DFT results

Pt(111)/w-Al₀.₆₇Sc₀.₃₃N(0001)/Pt(111) capacitor in short circuit, 8 cation planes thick, ordered alloy with zigzag chains of the rarer cation, fcc Pt strained to fit the film, abrupt single-domain model, with Mo in place of the metal of the electrode's first plane at its top interface, polarized away from the top interface, at the interface that the polarization points away from by r2SCAN+rVV10 (remark: not checked against measurements; an electrode reconstructed) → 2D density of N(film)···Mo(electrode) close contacts 25.3 per nm², minimum distance between N in the film and Mo in the electrode 2.25 Å, mean separation of film N and electrode Mo atoms in contact across the interface 2.32 Å, 2D density of Al(film)···Mo(electrode) close contacts 14.5 per nm², minimum distance between Al in the film and Mo in the electrode 2.64 Å, mean separation of film Al and electrode Mo atoms in contact across the interface 2.86 Å